Calculated properties

Task: estimate the DFT-r2SCAN result for the (010) surface of SrRh2B2 (Fddd) (9.3 Å film).
Answer: N(E) within ~0.2 eV of E_F 0.420 states/eV per atom

Q: What does DFT-PBEsol give for a (110)-oriented intermetallic Hf₃Pd₅ surface (P4/mmm) (7.2 Å film) (remark: doubtful)?
A: The N(E) within ~0.2 eV of E_F is 0.566 states/eV per atom.

Task: estimate the DFT-PBEsol result for CoNi2Al4 (C2/m).
Answer: N(E) within ~0.2 eV of E_F 0.361 states/eV per atom

Task: estimate the mBEEF result for intermetallic Ta₅Mo₄ (I4/mmm).
Answer: N(E) within ~0.2 eV of E_F 0.676 states/eV per atom